Formula & Symmetry & Theory & Remark & ΔH$_{f}$ [eV per atom] \\
\hline
Sc$_{2}$InAlN$_{4}$ (scandium indium aluminum nitride) & Cmmm, orthorhombic & r2SCAN meta-GGA & - & -1.3 \\
Mg$_{4}$ZnSSe$_{4}$ & R3m, rhombohedral & DFT (PBEsol) & - & -1.1 \\
Ge$_{2}$TiF$_{8}$ & C2/m, monoclinic & vdW-DF-cx & doubtful: it includes the strain energy of another functional's geometry & -2.7 \\
kesterite Cu$_{2}$MnGeS$_{4}$ & - & r2SCAN meta-GGA & - & -0.6 \\
magnesium silicon nitride & R3m, rhombohedral & r2SCAN meta-GGA & - & -1.0 \\
Ga$_{5}$PAs$_{3}$Sb & R3m, rhombohedral & r2SCAN meta-GGA & - & -0.4 \\
Sr$_{2}$ScWS$_{3}$O$_{3}$ & Cm, monoclinic & r2SCAN meta-GGA & - & -2.4 \\
Au2In2SnSb & R3m & r²SCAN+SOC & - & -0.1 \\
WMoGe$_{4}$ (tungsten molybdenum germanide) & Cmmm, orthorhombic & OFR2 & - & 0.0 \\
NaIF6 & R-3 & SevenNet-0 (machine-learned potential) & doubtful: it relaxed to a cell whose proportions differ from the given one's by over 8% & -1.8 \\
ScInS$_{3}$ (scandium indium sulfide) & Cmc2$_{1}$, orthorhombic & r²SCAN+D3(BJ)-ATM+SOC & - & -1.5 \\
W3Ru & Pm-3m & SCAN & - & 0.3 \\